Simulation summary

Calculations on a-Ta₀.₈₉Nb₀.₁₁O₂.₅ with r2SCAN+rVV10 (remark: a learned potential made the glass) yield a density of 7.123 g/cm³, a Young's modulus of 91.246 GPa, a mean coordination of the cations of 5.613, a mean bond length of 1.955 Å and a formation energy of -3.006 eV/atom.
With r2SCAN+rVV10, we obtain for amorphous Nb58Si42 oxide (remark: a learned potential made the glass; the cells have voids) a density of 3.37 g/cm³.
With r2SCAN+rVV10, we obtain for a-Al₀.₇₉Si₀.₁₆Ti₀.₀₅O₁.₆₀₅ (remark: a learned potential made the glass) a density of 3.09 g/cm³.
With a learned potential, we obtain for a-As₃₅Sb₁₄Se₅₁ a density of 4.578 g/cm³, a number density of 32.997 atoms/nm³ and a mean coordination of 2.542.